Relaxed structures from a DFT study of interstitial O near the interface of SiO2 on Si(111)

They can include metastable forms and reference structures, such as a clean host or a free molecule. Learned potentials proposed many of the starting structures, and made any amorphous part.

A periodic cell (H6O86Si182), relaxed in r2SCAN:
274
Lattice="11.5491 0 0 0 13.3358 0 -0.2515 0.7446 30.4363" pbc="T T T"
Si 9.547 3.621 0.542
Si 7.607 0.199 0.635
Si 9.588 10.258 0.649
Si 11.437 0.288 0.683
Si 1.96 3.453 0.718
Si 0.028 6.897 0.737
Si 1.855 10.276 0.706
Si 5.603 10.332 0.673
Si 3.78 0.392 0.758
Si 5.676 3.603 0.8
Si 7.613 6.849 0.838
Si 3.752 6.934 0.752
Si 7.59 9.167 1.327
Si 7.648 2.463 1.375
Si 11.463 2.512 1.429
Si 1.849 12.523 1.416
Si 1.895 5.715 1.487
Si 9.607 5.802 1.476
Si 11.493 9.14 1.474
Si 3.753 9.158 1.518
Si 5.669 12.523 1.489
Si 9.541 12.471 1.458
Si 5.66 5.815 1.581
Si 3.822 2.502 1.732
Si 7.623 9.164 3.734
Si 7.652 2.477 3.77
Si 11.479 2.501 3.807
Si 1.879 5.777 3.849
Si 9.59 5.805 3.833
Si 11.484 9.149 3.825
Si 1.855 12.506 3.795
Si 5.695 12.504 3.845
Si 9.553 12.484 3.814
Si 5.691 5.824 3.911
Si 3.781 9.161 3.861
Si 3.798 2.494 4.024
Si 1.832 1.37 4.648
Si 9.561 1.374 4.597
Si 7.647 4.699 4.598
Si 11.494 4.699 4.645
Si 1.856 8.023 4.603
Si 9.541 8.049 4.579
Si 5.719 8.066 4.621
Si 3.766 11.393 4.626
Si 7.625 11.369 4.588
Si 11.484 11.38 4.596
Si 5.749 1.373 4.662
Si 3.784 4.723 4.725
Si 1.846 1.37 7.008
Si 5.739 1.373 7.009
Si 9.565 1.377 6.962
Si -0.051 4.71 6.993
Si 7.651 4.711 6.961
Si 1.868 8.04 6.958
Si 5.726 8.065 6.978
Si 9.559 8.052 6.952
Si 3.782 11.391 6.988
Si 7.642 11.372 6.954
Si 11.488 11.383 6.957
Si 3.792 4.721 7.052
Si -0.058 6.943 7.746
Si 1.852 10.263 7.748
Si 3.791 0.276 7.786
Si 7.654 0.25 7.764
Si 11.469 0.256 7.782
Si 1.86 3.596 7.793
Si 5.734 3.602 7.774
Si 9.566 3.598 7.753
Si 7.641 6.939 7.758
Si 3.795 6.955 7.772
Si 5.715 10.284 7.767
Si 9.567 10.272 7.754
Si -0.078 0.259 10.143
Si 7.65 0.254 10.117
Si 1.87 3.605 10.142
Si 5.744 3.606 10.122
Si 9.574 3.607 10.103
Si -0.036 6.948 10.104
Si 3.803 6.95 10.12
Si 7.65 6.949 10.123
Si 1.854 10.261 10.106
Si 5.727 10.286 10.126
Si 9.579 10.281 10.122
Si 3.796 0.28 10.156
Si -0.068 2.491 10.901
Si 3.81 2.523 10.918
Si 7.665 2.475 10.89
Si 1.884 5.832 10.913
Si 5.72 5.828 10.904
Si 9.589 5.84 10.867
Si -0.065 9.153 10.935
Si 3.789 9.174 10.883
Si 7.659 9.179 10.909
Si 1.857 12.477 10.895
Si 5.726 12.499 10.939
Si 9.545 12.492 10.959
Si -0.06 2.493 13.248
Si 7.684 2.474 13.238
Si 9.617 5.847 13.209
Si 3.791 9.179 13.225
Si 1.851 12.468 13.245
Si 3.826 2.555 13.273
Si 1.907 5.835 13.277
Si 5.724 5.828 13.261
Si -0.071 9.145 13.312
Si 7.674 9.188 13.271
Si 5.729 12.505 13.308
Si 9.522 12.503 13.335
Si 1.893 1.383 13.916
Si 7.698 4.716 13.911
Si 5.731 8.076 13.949
Si 5.737 1.421 14.036
Si -0.03 4.717 14.019
Si 3.789 11.382 14.04
Si 9.588 1.4 14.131
Si 9.543 8.021 14.119
Si 1.895 8.056 14.055
Si -0.104 11.38 14.06
Si 3.811 4.763 14.183
Si 7.613 11.371 14.195
Si 1.883 1.29 16.213
Si 7.785 4.696 16.217
Si 5.789 8.143 16.264
Si 5.732 1.447 16.379
Si -0.023 4.754 16.361
Si 1.93 8.063 16.411
Si 11.367 11.326 16.413
Si 3.764 11.38 16.391
Si 9.618 1.433 16.527
Si 9.523 7.939 16.513
Si 4.057 4.91 16.605
Si 7.59 11.373 16.622
Si 5.956 3.674 17.144
Si 1.784 10.3 17.102
Si 0.015 13.547 17.119
Si 3.82 13.615 17.079
Si 9.648 3.713 17.238
Si 7.497 6.813 17.154
Si 0.012 6.95 17.197
Si 7.624 13.677 17.19
Si 1.561 3.329 17.304
Si 3.952 7.175 17.289
Si 9.498 10.136 17.306
Si 5.603 10.231 17.303
O 2.949 4.132 17.541
H 3.815 13.617 18.559
O 6.962 6.491 18.706
O 1.627 10.356 18.731
O 0.397 13.628 18.738
O 7.425 0.526 18.82
O 1.071 2.879 18.802
O 6.264 3.886 18.765
O 9.716 3.955 18.875
O 4.165 7.519 18.913
O 5.28 9.915 18.916
O 9.554 9.867 18.949
Si 0.216 6.85 19.535
Si 1.012 1.497 19.633
Si 6.619 5.2 19.658
H 1.278 5.888 19.905
Si 4.542 8.797 19.868
O 7.977 11.607 20.016
O 10.315 6.284 20.088
O 0.62 8.326 20.139
O 2.457 1.082 20.227
Si 9.559 4.841 20.233
Si 1.607 9.624 20.163
Si 7.973 13.209 20.176
Si 8.888 10.315 20.353
O 7.971 4.97 20.516
O 3.143 9.277 20.524
O 9.453 13.748 20.476
O 5.334 5.393 20.64
O 0.067 1.754 20.898
O 7.958 9.197 21.051
O 5.497 8.519 21.164
O 1.087 10.715 21.231
O 10.024 10.649 21.427
O 7.071 13.62 21.412
O 4.695 1.334 21.515
O 10.186 4.112 21.513
Si 10.512 0.827 21.61
Si 3.097 1.43 21.665
O 2.676 2.931 22.115
Si 6.691 9.179 22.061
Si -0.181 11.229 22.075
Si 5.169 5.522 22.248
O 11.228 12.832 22.155
Si 5.947 0.83 22.387
O 1.336 6.796 22.623
O 6.321 10.673 22.573
O 6.595 6.135 22.677
O 3.895 6.425 22.721
O 9.899 1.794 22.764
O 2.575 13.733 22.812
Si 10.415 3.343 22.903
O 5.104 4.107 23.031
H 0.567 7.211 23.019
O 6.573 2 23.293
O 0.404 3.337 23.309
O 5.49 12.989 23.372
Si 1.979 3.34 23.526
O 7.044 8.444 23.482
Si 2.529 6.308 23.61
O -0.035 10.682 23.572
Si 6.016 11.563 23.886
Si 6.966 6.921 24.023
Si 5.984 3.263 24.087
O 9.71 4.126 24.11
O 2.436 4.768 24.059
Si 2.257 0.657 24.391
O 2.384 2.244 24.646
O 7.224 4.044 24.737
O 8.362 6.362 24.651
O 0.738 13.576 24.695
O 4.814 10.976 24.789
O 7.319 11.748 24.844
O 2.283 10.804 24.929
H 9.852 13.028 24.887
O 2.384 7.098 25.028
Si 0.702 10.504 24.984
Si 8.611 4.794 25.052
O 5.739 6.621 25.063
O 5.032 2.824 25.318
O 0.567 8.95 25.344
O 3.294 13.176 25.321
Si 3.532 11.592 25.561
Si 11.101 13.016 25.643
Si 1.48 7.874 26.12
O 0.016 11.504 26.053
Si 7.54 11.96 26.438
O 9.043 4.656 26.605
Si 5.716 6.239 26.644
O 7.542 13.526 26.828
Si 5.081 3.218 26.886
O 8.937 11.262 26.874
O 5.803 4.668 26.998
O 0.359 7.066 26.993
O 10.934 13.926 26.957
O 7.031 6.997 27.157
O 2.482 8.556 27.197
O 3.749 11.387 27.156
O 4.36 6.747 27.326
O 6.36 11.248 27.253
O 3.621 3.296 27.549
O 5.893 2.082 27.688
O 10.909 3.139 27.747
O 8.453 2.418 27.811
O 10.63 9.337 27.784
Si 7.292 1.332 27.943
O 1.548 1.765 27.904
Si 9.4 3.71 27.871
Si -0.052 1.652 28.021
Si 3.769 8.058 28.041
O 4.912 9.194 28.025
Si 5.015 10.805 27.988
O 9.465 7.022 28.094
Si 10.908 7.75 28.08
Si 9.312 10.244 28.073
O 8.067 9.213 28.245
Si 7.966 7.6 28.29
Si 2.68 2.627 28.668
O 9.235 4.434 29.317
O 9.477 11.092 29.437
O 7.301 14.047 29.433
O 11.065 1.103 29.478
O 0.012 7.596 29.542
O 3.37 7.692 29.548
O 5.054 11.34 29.503
O 3.51 1.574 29.593
O 1.986 3.812 29.556
H 1.627 10.971 29.65
O 7.27 7.197 29.675
H 5.259 4.375 29.754

A periodic cell (H6O86Si182, charge -1, net moment 1 μB), relaxed in r2SCAN:
274
Lattice="11.5491 0 0 0 13.3358 0 -0.2515 0.7446 30.4363" pbc="T T T"
Si 9.518 3.624 0.569
Si 7.608 0.192 0.667
Si 11.42 0.281 0.701
Si 0.009 6.906 0.737
Si 3.734 6.929 0.741
Si 1.828 10.276 0.721
Si 5.584 10.339 0.689
Si 9.562 10.261 0.674
Si 3.759 0.386 0.799
Si 1.926 3.45 0.752
Si 5.648 3.598 0.821
Si 7.59 6.858 0.843
Si 7.622 2.46 1.395
Si 11.431 2.505 1.449
Si 7.565 9.17 1.351
Si 1.828 12.518 1.446
Si 1.873 5.718 1.488
Si 9.585 5.81 1.478
Si 11.467 9.139 1.493
Si 3.731 9.153 1.515
Si 5.657 12.524 1.511
Si 9.531 12.466 1.497
Si 5.639 5.815 1.585
Si 3.795 2.501 1.76
Si 7.628 2.47 3.788
Si 11.452 2.491 3.827
Si 9.568 5.804 3.837
Si 11.459 9.141 3.846
Si 7.599 9.158 3.755
Si 1.831 12.495 3.82
Si 9.537 12.476 3.848
Si 1.855 5.773 3.853
Si 5.669 5.819 3.916
Si 3.757 9.15 3.863
Si 5.677 12.497 3.865
Si 3.775 2.486 4.049
Si 9.538 1.367 4.617
Si 7.628 4.694 4.599
Si 11.471 4.694 4.647
Si 1.834 8.012 4.613
Si 9.518 8.04 4.596
Si 5.696 8.056 4.63
Si 3.748 11.379 4.634
Si 7.606 11.36 4.607
Si 11.465 11.367 4.62
Si 1.809 1.359 4.662
Si 5.729 1.365 4.675
Si 3.763 4.718 4.729
Si 1.823 1.354 7.018
Si 5.72 1.359 7.019
Si 9.543 1.366 6.979
Si 7.633 4.702 6.962
Si 11.475 4.699 6.997
Si 1.844 8.021 6.971
Si 5.703 8.048 6.988
Si 9.534 8.034 6.97
Si 3.763 11.372 6.995
Si 7.622 11.357 6.97
Si 11.465 11.365 6.977
Si 3.772 4.709 7.054
Si 7.635 0.234 7.773
Si 11.449 0.239 7.788
Si 3.773 0.257 7.782
Si 1.84 3.582 7.785
Si 5.72 3.591 7.763
Si 9.546 3.589 7.757
Si 3.776 6.937 7.777
Si 7.617 6.92 7.771
Si 11.466 6.925 7.762
Si 1.834 10.242 7.75
Si 5.697 10.265 7.77
Si 9.545 10.252 7.767
Si 3.784 0.255 10.148
Si 1.853 3.582 10.13
Si 5.737 3.587 10.106
Si 9.556 3.592 10.107
Si -0.063 6.921 10.125
Si 3.784 6.921 10.124
Si 7.626 6.921 10.14
Si 1.839 10.233 10.103
Si 5.713 10.257 10.126
Si 9.558 10.253 10.133
Si 7.636 13.568 10.124
Si 11.455 13.569 10.145
Si -0.083 2.47 10.885
Si 3.806 2.505 10.88
Si 7.652 2.455 10.886
Si 1.866 5.802 10.909
Si 5.697 5.794 10.913
Si 9.562 5.814 10.899
Si -0.079 9.132 10.936
Si 3.776 9.145 10.873
Si 7.638 9.148 10.923
Si 1.848 12.45 10.876
Si 5.713 12.468 10.925
Si 9.533 12.463 10.958
Si -0.07 2.472 13.227
Si 3.825 2.53 13.225
Si 7.671 2.453 13.234
Si 3.78 9.14 13.21
Si 1.848 12.434 13.221
Si 1.885 5.796 13.271
Si 5.692 5.777 13.275
Si 9.579 5.816 13.253
Si -0.082 9.123 13.312
Si 7.652 9.149 13.289
Si 5.717 12.464 13.29
Si 9.514 12.473 13.332
Si 1.9 1.359 13.839
Si 5.722 1.38 13.996
Si -0.05 4.687 14.02
Si 7.657 4.676 13.968
Si 1.883 8.019 14.03
Si 5.704 8.023 13.953
Si 3.78 11.339 14.023
Si 9.583 1.375 14.107
Si 9.536 8.005 14.139
Si -0.1 11.365 14.053
Si 3.776 4.709 14.188
Si 7.603 11.338 14.186
Si 1.964 1.365 16.124
Si 5.708 1.347 16.331
Si 7.643 4.587 16.288
Si 5.664 8.036 16.267
Si -0.025 4.697 16.367
Si 1.935 8.026 16.377
Si 3.764 11.315 16.373
Si -0.096 11.423 16.407
Si 9.619 1.403 16.498
Si 9.742 8.084 16.523
Si 3.781 4.722 16.641
Si 7.578 11.313 16.61
Si 3.8 13.549 17.034
Si 1.794 10.253 17.093
Si 0.105 13.662 17.055
Si 1.819 3.461 17.154
Si 5.762 3.532 17.182
Si 0.082 6.899 17.175
Si 7.621 13.627 17.15
Si 9.607 3.666 17.25
Si 7.197 6.639 17.289
Si 3.846 7.043 17.311
Si 5.578 10.135 17.296
Si 9.593 10.276 17.309
O 8.607 7.412 17.527
H 3.77 13.598 18.515
O 0.556 0.464 18.649
O 1.516 3.015 18.737
O 1.651 10.261 18.726
O 7.418 0.529 18.775
O 6.077 3.661 18.815
O 6.535 6.288 18.756
O 9.727 3.862 18.898
O 4.045 7.451 18.927
O 5.234 9.829 18.908
O 9.61 10.044 18.963
Si 1.191 1.651 19.549
Si 0.159 6.789 19.519
Si 6.425 4.976 19.707
Si 4.504 8.714 19.867
H 1.176 5.804 19.954
O 10.23 6.247 20.032
O 0.585 8.258 20.132
O 7.922 11.674 20.101
Si 8.016 13.282 20.138
Si 9.479 4.804 20.204
Si 1.595 9.537 20.159
O 2.536 1.123 20.274
O 9.548 13.746 20.31
O 7.874 4.868 20.419
Si 8.887 10.401 20.363
O 3.125 9.201 20.569
O 0.107 1.916 20.716
O 5.203 5.11 20.769
O 7.972 9.226 20.992
O 5.515 8.447 21.133
O 1.063 10.632 21.213
Si 10.624 0.882 21.411
O 7.208 13.855 21.381
O 9.991 10.751 21.476
O 4.767 1.441 21.55
O 10.07 4.167 21.554
Si 3.167 1.504 21.7
O -0.145 12.908 21.938
Si 6.716 9.12 22.013
Si -0.15 11.295 22.024
O 2.703 3 22.136
Si 6.029 0.885 22.377
Si 5.116 5.399 22.357
O 9.952 1.751 22.611
O 1.362 6.911 22.614
O 6.325 10.578 22.608
O 6.579 5.997 22.675
O 3.893 6.389 22.78
O 2.653 13.807 22.849
Si 10.383 3.305 22.868
H 0.608 7.373 22.986
O 0.382 3.336 23.234
O 5.568 12.948 23.227
O 5.025 4.058 23.257
O 6.596 1.982 23.404
O 7.128 8.329 23.385
Si 1.944 3.389 23.523
Si 2.5 6.361 23.629
O -0.01 10.849 23.558
Si 6.039 11.554 23.86
Si 7.007 6.832 23.977
O 2.308 4.833 24.08
Si 5.976 3.201 24.237
O 9.669 3.944 24.155
Si 2.278 0.726 24.413
O 8.407 6.273 24.598
O 2.361 2.318 24.663
O 0.757 13.621 24.683
O 4.815 11.05 24.781
O 7.32 11.776 24.843
O 7.205 4.014 24.863
O 2.292 10.891 24.934
H 9.865 13.093 24.856
O 5.787 6.606 25.043
O 2.373 7.164 25.038
Si 0.711 10.595 24.968
Si 8.629 4.724 25.082
O 0.574 9.033 25.304
O 3.318 13.254 25.35
O 5.068 2.707 25.473
Si 3.546 11.665 25.572
Si 11.104 13.078 25.628
Si 1.461 7.953 26.114
O 0.01 11.567 26.054
Si 7.516 12.001 26.441
O 9.089 4.663 26.629
Si 5.717 6.263 26.632
O 7.462 13.569 26.832
O 8.922 11.333 26.896
O 10.92 13.988 26.938
Si 5.085 3.227 27.005
O 5.761 4.701 27.03
O 0.329 7.144 26.969
O 7.035 7.011 27.149
O 2.461 8.613 27.205
O 6.348 11.258 27.243
O 3.752 11.436 27.163
O 4.351 6.814 27.261
O 3.61 3.309 27.622
O 8.485 2.41 27.797
O 10.928 3.163 27.821
O 10.608 9.389 27.782
O 1.544 1.756 27.919
O 5.918 2.159 27.873
Si 9.411 3.716 27.906
Si 7.305 1.35 27.996
Si -0.055 1.66 28.05
Si 3.753 8.089 28.032
O 4.89 9.23 28.041
Si 5.008 10.838 28.002
O 9.455 7.063 28.103
Si 10.891 7.804 28.082
Si 9.286 10.289 28.081
O 8.045 9.247 28.214
Si 7.951 7.635 28.289
Si 2.656 2.617 28.716
O 9.195 4.441 29.339
O 11.059 1.071 29.488
O 0.003 7.639 29.537
O 3.367 7.673 29.529
O 9.441 11.108 29.459
O 5.061 11.374 29.513
O 7.372 14.024 29.462
O 3.482 1.556 29.628
O 1.944 3.794 29.591
O 7.246 7.242 29.669
H 1.587 10.982 29.663
H 5.226 4.369 29.776

A periodic cell (H6O86Si182, charge -1, net moment 1 μB), relaxed in r2SCAN:
274
Lattice="11.5491 0 0 0 13.3358 0 -0.2515 0.7446 30.4363" pbc="T T T"
Si 9.543 3.635 0.563
Si 7.607 0.207 0.664
Si 11.428 0.288 0.7
Si 1.954 3.453 0.729
Si 0.028 6.902 0.738
Si 3.751 6.942 0.746
Si 1.846 10.276 0.723
Si 5.601 10.336 0.708
Si 9.58 10.259 0.685
Si 3.773 0.39 0.774
Si 5.668 3.6 0.811
Si 7.614 6.858 0.847
Si 7.644 2.47 1.393
Si 11.456 2.513 1.44
Si 7.583 9.168 1.36
Si 1.841 12.523 1.432
Si 1.895 5.717 1.484
Si 9.606 5.812 1.49
Si 11.487 9.136 1.495
Si 3.745 9.158 1.533
Si 5.665 12.528 1.512
Si 9.536 12.472 1.486
Si 5.656 5.817 1.577
Si 3.814 2.5 1.746
Si 7.644 2.47 3.786
Si 11.47 2.49 3.819
Si 1.872 5.766 3.85
Si 9.584 5.8 3.845
Si 11.476 9.135 3.847
Si 7.613 9.153 3.761
Si 1.844 12.493 3.811
Si 9.545 12.474 3.839
Si 5.683 5.815 3.911
Si 3.77 9.147 3.875
Si 5.686 12.496 3.866
Si 3.789 2.481 4.038
Si 9.555 1.364 4.609
Si 7.641 4.692 4.601
Si 11.489 4.689 4.648
Si 1.849 8.004 4.614
Si 5.71 8.049 4.633
Si 9.533 8.036 4.6
Si 3.758 11.377 4.635
Si 7.617 11.357 4.606
Si 11.477 11.365 4.612
Si 1.823 1.356 4.657
Si 5.743 1.364 4.674
Si 3.779 4.711 4.726
Si 1.836 1.345 7.015
Si 5.731 1.353 7.019
Si 9.556 1.357 6.972
Si 7.644 4.694 6.964
Si 11.489 4.688 6.996
Si 1.857 8.008 6.968
Si 5.716 8.037 6.989
Si 9.547 8.027 6.972
Si 7.632 11.348 6.969
Si 3.772 11.361 6.994
Si 11.476 11.356 6.972
Si 3.785 4.699 7.054
Si 1.843 10.228 7.748
Si 3.784 0.244 7.778
Si 7.647 0.226 7.768
Si 11.46 0.23 7.784
Si 1.853 3.572 7.787
Si 5.731 3.584 7.771
Si 9.558 3.579 7.752
Si 3.789 6.926 7.779
Si 7.631 6.912 7.773
Si 11.48 6.915 7.758
Si 9.556 10.245 7.768
Si 5.708 10.254 7.77
Si 1.864 3.568 10.133
Si 5.745 3.578 10.118
Si 9.567 3.578 10.102
Si -0.048 6.908 10.117
Si 3.798 6.907 10.126
Si 7.639 6.909 10.141
Si 1.845 10.209 10.101
Si 5.722 10.242 10.128
Si 9.567 10.241 10.137
Si 3.791 13.565 10.14
Si 7.646 13.555 10.119
Si 11.464 13.556 10.142
Si 7.663 2.441 10.883
Si -0.074 2.456 10.885
Si 3.814 2.474 10.87
Si 1.878 5.791 10.91
Si 5.71 5.789 10.927
Si 9.579 5.801 10.888
Si -0.075 9.111 10.942
Si 3.786 9.129 10.878
Si 7.648 9.135 10.927
Si 1.851 12.423 10.868
Si 5.726 12.454 10.923
Si 9.541 12.453 10.959
Si 7.685 2.432 13.231
Si -0.065 2.457 13.228
Si 3.833 2.483 13.21
Si 9.601 5.8 13.238
Si 3.785 9.129 13.219
Si 1.843 12.399 13.211
Si 1.899 5.783 13.273
Si 5.705 5.775 13.293
Si -0.083 9.093 13.32
Si 7.655 9.129 13.295
Si 5.734 12.449 13.288
Si 9.521 12.458 13.335
Si 1.896 1.319 13.82
Si 7.682 4.664 13.938
Si 5.741 1.363 14.001
Si -0.032 4.673 14.026
Si 1.892 8.008 14.048
Si 5.704 8.028 13.996
Si 3.79 11.333 14.013
Si 9.593 1.359 14.122
Si 9.532 7.976 14.147
Si -0.106 11.332 14.062
Si 3.787 4.658 14.151
Si 7.615 11.32 14.193
Si 1.896 1.206 16.097
Si 5.761 1.313 16.339
Si 7.712 4.627 16.253
Si 5.732 8.096 16.325
Si 0.03 4.689 16.375
Si 1.88 8.077 16.396
Si 3.765 11.325 16.358
Si 11.353 11.313 16.422
Si 9.627 1.409 16.52
Si 3.793 4.366 16.554
Si 9.501 7.882 16.55
Si 7.607 11.31 16.623
Si 3.812 13.55 17.026
Si 1.778 3.284 17.105
Si 1.774 10.296 17.072
Si 0.038 13.545 17.08
Si 5.882 3.506 17.152
Si 9.654 3.689 17.247
Si 7.447 6.76 17.169
Si 0.015 6.907 17.196
Si 7.656 13.606 17.169
Si 9.512 10.094 17.34
Si 5.602 10.226 17.333
O 3.735 5.694 17.527
Si 3.853 7.307 17.45
H 3.76 13.595 18.507
O 1.515 2.905 18.71
O 6.89 6.452 18.717
O 1.707 10.32 18.708
O 0.52 13.71 18.665
O 7.411 0.526 18.789
O 6.154 3.836 18.765
O 9.766 3.95 18.888
O 4.088 7.73 19.022
O 9.591 9.913 19.002
O 5.295 10.043 18.976
Si 0.197 6.866 19.536
Si 1.166 1.567 19.552
Si 6.557 5.147 19.643
H 1.198 5.868 19.972
O 10.249 6.347 20.037
Si 4.537 8.973 19.965
O 7.96 11.646 20.035
O 0.667 8.332 20.136
Si 8.003 13.252 20.145
Si 9.537 4.881 20.207
Si 1.62 9.659 20.166
O 2.495 1.029 20.299
Si 8.9 10.38 20.387
O 9.512 13.77 20.356
O 7.938 4.912 20.464
O 0.088 1.905 20.706
O 5.311 5.367 20.669
O 3.152 9.449 20.658
O 8 9.241 21.095
O 5.513 8.63 21.226
O 1.025 10.775 21.157
Si 10.582 0.933 21.449
O 7.165 13.733 21.406
O 4.75 1.381 21.531
O 10.19 4.249 21.529
O 9.988 10.797 21.489
Si 3.152 1.444 21.704
Si -0.167 11.359 22.046
O 11.335 12.971 22.04
O 2.71 2.951 22.12
Si 6.737 9.239 22.109
Si 5.178 5.554 22.27
Si 6.026 0.904 22.386
O 9.927 1.859 22.614
O 1.358 6.905 22.619
O 6.389 10.734 22.626
O 6.614 6.175 22.667
O 3.916 6.479 22.73
Si 10.423 3.395 22.864
O 2.658 13.772 22.882
H 0.62 7.371 23.017
O 5.103 4.165 23.1
O 6.628 2.086 23.29
O 0.415 3.361 23.262
O 5.584 13.066 23.381
Si 1.986 3.39 23.509
O 7.083 8.472 23.514
Si 2.539 6.379 23.6
O 0.032 10.845 23.552
Si 6.071 11.64 23.921
O 2.408 4.835 24.021
Si 6.999 6.939 24.025
Si 6.005 3.305 24.125
O 9.71 4.094 24.12
Si 2.291 0.732 24.441
O 8.402 6.375 24.637
O 2.388 2.327 24.661
O 0.768 13.644 24.719
O 7.232 4.091 24.791
O 4.849 11.082 24.813
O 2.323 10.9 24.946
O 7.367 11.801 24.885
H 9.882 13.081 24.858
O 2.401 7.154 25.026
Si 0.743 10.597 24.968
Si 8.642 4.811 25.065
O 5.77 6.635 25.061
O 5.064 2.815 25.343
O 0.607 9.033 25.296
O 3.322 13.269 25.395
Si 3.567 11.68 25.598
Si 11.114 13.074 25.642
Si 1.495 7.95 26.103
O 0.034 11.563 26.053
Si 7.568 12.014 26.479
O 9.089 4.688 26.614
Si 5.722 6.262 26.645
Si 5.078 3.23 26.91
O 8.968 11.325 26.913
O 7.554 13.582 26.85
O 5.774 4.693 27.01
O 0.366 7.143 26.965
O 10.91 13.976 26.955
O 7.046 6.999 27.162
O 2.496 8.618 27.188
O 3.778 11.441 27.186
O 4.364 6.798 27.302
O 6.386 11.297 27.285
O 3.608 3.288 27.552
O 5.895 2.116 27.734
O 8.45 2.471 27.828
O 10.918 3.166 27.792
O 10.646 9.383 27.794
O 1.54 1.762 27.916
Si 9.414 3.749 27.898
Si 7.301 1.375 27.979
Si -0.061 1.668 28.046
Si 3.779 8.102 28.034
O 4.931 9.23 28.014
Si 5.04 10.841 28.014
O 9.481 7.06 28.077
Si 10.921 7.795 28.078
Si 9.321 10.277 28.093
O 8.075 9.239 28.208
Si 7.979 7.627 28.286
Si 2.675 2.622 28.683
O 9.235 4.479 29.334
O 7.32 0.735 29.456
O 11.053 1.095 29.489
O 0.019 7.615 29.537
O 3.378 7.726 29.536
O 9.464 11.095 29.471
O 5.069 11.35 29.532
O 3.505 1.567 29.602
O 1.983 3.809 29.564
O 7.289 7.237 29.674
H 1.611 10.968 29.665
H 5.252 4.361 29.764
